Task: estimate the r2SCAN+rVV10 result for the etch step *OH + *OH → *O + H2O(g) (H2O forming from OH and a neighbouring OH; once the site has reacted with 2 HCl) on pristine (111) facet of bixbyite-phase Y$_{2}$O$_{3}$ (simulation box with 1.94 nm² in-plane area) (remark: the saddle may be that of another motion).
Answer: O-H distance at the transition state (a bond that the reaction forms) 0.97 Å, O-H distance at the transition state (a bond that the reaction breaks) 3.06 Å, O-Y distance at the transition state (a bond that the reaction breaks, shortest of 3) 2.56 Å and O-Y distance at the transition state (a bond that the reaction breaks, longest of 3) 3.16 Å